Na2NiVF7 (Imma) by LDA+U (remark: not the ground state) → maximum atom-resolved spin moment 1.863 μ_B
Al7P3As4 (R3m), neutral As vacancy (site 4 of 4), 42-atom cell, from the pure elements by rMS-RPBEl (remark: doubtful: it includes the strain energy of another functional's geometry) → formation enthalpy 3.9 eV
Cu5NiPt4 (C2/m, No. 12), (100) face, film thickness 13.0 Å by GGA-PBEsol → surface formation energy 2.1 J m⁻²
Al2GeTe (I-42d, No. 122) by GGA-PBEsol → compression modulus 54 GPa